Calculated properties

Crystal & Space group & Method & Formation energy [eV per atom] \\
\hline
Pt$_{6}$HfGe$_{4}$ & P$\bar{6}$m2 & PBEsol & -0.50 \\